Simulation summary

formula & case & theory & remark & result \\
\hline
(2×1)-reconstructed Si(100) with OH/H-capped dimers (one of each per dimer), every OH on the same side of the row & etch step (*Si)2(*SiH)Si(OH) + HCl(g) → (*Si)(*SiH)SiCl(OH) + *SiH (HCl breaking the Si-Si back bond), 1.18 nm^2 surface supercell & transition-state theory on HSE06-D3(BJ)//r2SCAN+rVV10 & r2SCAN+rVV10 missed its lab check on barriers; a lower path may exist & log10(rate/s⁻¹) per free site, from the gas at 1 Torr and 25 °C -27.0; log10(rate/s⁻¹) per free site, from the gas at 1 Torr and 250 °C -14.2; log10(rate/s⁻¹) per free site, from the gas at 1 Torr and 600 °C -7.2; lg(k/s⁻¹) at 25 °C, reactant already adsorbed -25.5; lg(k/s⁻¹) at 250 °C, reactant already adsorbed -8.9; lg(k/s⁻¹) at 600 °C, reactant already adsorbed -0.1 \\
α-cristobalite SiO$_{2}$(101) with 4.9 single Si-OH groups per nm² & reaction O-HfCl(OH)2* + H2O → O-Hf(OH)3* + HCl (co-reactant's ligand exchange; following O-H* + HfCl4 → O-HfCl3* + HCl and then O-HfCl3* + H2O → O-HfCl2(OH)* + HCl and then O-HfCl2(OH)* + H2O → O-HfCl(OH)2* + HCl; the grafted Hf is bonded to one O and one OH of the surface), periodic surface cell, 1.63 nm² & transition-state theory on RPBE//r2SCAN+rVV10 & r2SCAN+rVV10 missed its lab check on barriers; the products lie above the transition state; the saddle may be that of another motion & log10(rate/s⁻¹) per free site from the gas at 1 Torr, 100 °C -0.7; log10(rate/s⁻¹) per free site from the gas at 1 Torr, 200 °C 0.0; log10(rate/s⁻¹) per free site from the gas at 1 Torr, 300 °C 0.5; log10(rate/s⁻¹) per free site from the gas at 1 Torr, 400 °C 0.8; common logarithm of the rate constant in s⁻¹ for the adsorbed reactant to cross the barrier at 100 °C 6.2; common logarithm of the rate constant in s⁻¹ for the adsorbed reactant to cross the barrier at 200 °C 7.6 \\